DFT results

Task: estimate the hybrid DFT (HSE06) result for monoclinic Ba4CoFeN4 [No. 11].
Answer: volume 22.6 Å3/atom

Task: estimate the DFT (r2SCAN) result for rhombohedral MgSc2ZrO6 [No. 146].
Answer: volume 11.6 Å3/atom

Q: What does DFT (r2SCAN) give for rhombohedral Nb3O [No. 167]?
A: The volume is 14.9 Å3/atom.

Task: estimate the r2SCAN+rVV10 result for CoRu2S6 [Pnnm].
Answer: volume 15.0 Å3/atom

Task: estimate the DFT (r2SCAN) result for orthorhombic Sr2Zn2TiN4 [No. 68].
Answer: volume 14.0 Å3/atom

Q: What does r2SCAN+rVV10 give for CuPtSe2 [P3m1]?
A: The volume is 20.5 Å3/atom.

Q: What does DFT (r2SCAN) give for tetragonal Sr3Al4P2 [No. 115] (NSP calculation)?
A: The volume is 25.5 Å3/atom.

Task: estimate the hybrid DFT (HSE06) result for tetragonal Cs2HgMnCl6 [No. 139].
Answer: volume 29.8 Å3/atom

Q: What does DFT (r2SCAN) give for rhombohedral NaBa4YIr2O12 [No. 166]?
A: The volume is 14.5 Å3/atom.

Q: What does DFT (r2SCAN) give for orthorhombic Y3HfN4 [No. 65]?
A: The volume is 13.7 Å3/atom.

Q: What does r2SCAN+rVV10 give for orthorhombic MgBeSe2 [No. 31]?
A: The volume is 18.8 Å3/atom.

Q: What does r2SCAN+U+rVV10 give for Ge3MoO6 [P-1]?
A: The volume is 12.4 Å3/atom.

Task: estimate the DFT (r2SCAN) result for NbCr2C2 [R-3m].
Answer: volume 11.3 Å3/atom

Task: estimate the DFT (r2SCAN) result for tetragonal aluminium sulfide [No. 122].
Answer: volume 47.7 Å3/atom

Task: estimate the DFT (r2SCAN) result for AuGaZrO4 [P-1].
Answer: volume 12.9 Å3/atom

Q: What does r2SCAN+U give for orthorhombic Gd2Ni2O5 [No. 63]?
A: The volume is 14.3 Å3/atom.